1. Pd5S in P-1, no. 2: HSE06 density of electronic states g(E) within roughly 0.4 eV on either side of the Fermi level 0.480 states/eV per atom
2. Al2Ga3In2Sb7 in Imm2, no. 44, neutral native aluminum interstitial, 28 atoms per supercell: HSE06 calculated energy gap between occupied and unoccupied states 0.000 eV
3. GaV2C (11-20) in R3m, no. 160, film thickness 5.8 Å: r2SCAN density of electronic states g(E) within roughly 0.2 eV on either side of the Fermi level 0.520 states/eV per atom, degree of spin polarisation around E_F 36.04 %, max. atomic spin moment m_s 1.147 Bohr magnetons
4. LaRh4Sn6 in I-42m, (001) surface, 4.8 Å film: PET-OMat-S (machine-learned potential) γ_surf 0.95 J m⁻²
5. ZnCd2BeS4 (11-20) in R3m, no. 160, film thickness 9.6 Å: HSE06 avg. NN distance r_NN 2.290 angstrom, z_max − z_min of the slab's atomic positions 8.728 angstrom, smallest interatomic separation 2.023 angstrom
6. Cd2MgS3, film with its surfaces parallel to the (10-10) planes, ~10 Å thick ({211} of the parent cubic lattice), outermost Cd replaced by Hg: N12-SX ionization potential 5.82 eV
7. magnesium cyanamide in R-3m, no. 166, erbium substitutional on magnesium, substitution level 1/16: HSE06+SOC calculated energy gap between occupied and unoccupied states 0.739 eV
8. TiHfS2Se2 in Pm, no. 6: r2SCAN (remark: doubtful: it includes the strain energy of another functional's geometry) formation energy from the elements -1.53 eV/atom
9. LaYBi in I4/mmm, (001) surface, 8.9 Å film: HSEsol+SOC WF 2.64 eV
10. Rh2PdS4 in I4_1/amd, no. 141, neutral rhodium vacancy, 28 atoms per supercell: r2SCAN mean radial displacement of the defect's first coordination shell (positive outward) 0.061 angstrom, greatest distance moved by any host atom 0.124 angstrom
11. uranium oxyselenide in P4/nmm, no. 129, neutral selenium vacancy, 24 atoms per supercell: HSE06 (remark: doubtful) density of electronic states g(E) within roughly 0.4 eV on either side of the Fermi level 0.135 states/eV per atom, degree of spin polarisation around E_F 96.56 %
12. HfScN2 in P6_3/mmc, no. 194, neutral scandium-on-hafnium antisite defect, 32 atoms per supercell: r2SCAN density of electronic states g(E) within roughly 0.4 eV on either side of the Fermi level 0.255 states/eV per atom